{"compound": "C_N substitutional defect near the Al2O3/GaN(0001) interface", "system": "in the GaN, 4.1 Å away from interface 1 with Al2O3, gallium face (0001)", "method": "HSE", "remark": "one site in one model; this method missed its lab check", "defect transition level (+1/0) above EV of GaN [eV]": 0.07, "defect transition level (0/-1) above EV of GaN [eV]": 0.74}
{"compound": "N vacancy with added F near the HfO2/GaN(0001) interface", "system": "in the GaN, 1.5 Å away from interface 1 with HfO2, gallium face (0001)", "method": "TASK", "remark": "one site in one model; a metastable level in HSE06; includes a wider rearrangement of the stack; the same calculation in HSE06 missed its lab check", "defect transition level (+2/+1) above EV of GaN [eV]": 2.55}
{"compound": "gallium on the silicon site near the interface of SiO2 on polar-face GaN", "system": "a-SiO2/GaN(000-1) N-face, interface 2, 2.0 Å into the a-SiO2, site bonded to 1 N and 3 O", "method": "HSE", "remark": "one site in one model; involves a charge at which the stack's own anions bond to each other; this method missed its lab check", "defect transition level (+1/0) above EV of GaN [eV]": 0.44, "(+1/0) charge transition level below the CBM of GaN [eV]": 2.77, "+1/0 CTL referenced to the VBM of amorphous SiO2 [eV]": 1.48, "conduction band minimum of amorphous SiO2 minus the (+1/0) charge transition level [eV]": 5.99}
{"compound": "interfacial N dangling bond backed by two Si and one Ga, with F added, in Si3N4 on the polar faces of GaN", "system": "Si3N4/GaN interface #1 (Ga-polar, (0001)), 1.3 Å on the amorphous Si3N4 side", "method": "HISS", "remark": "one site in one model; a lower structure may be missing; the passivant also bonds to other atoms; the passivant doesn't stay bonded at the defect; the defect moves or rebonds away from this site; the same calculation in HSE06 missed its lab check", "defect transition level (0/-1) above EV of GaN [eV]": 1.11}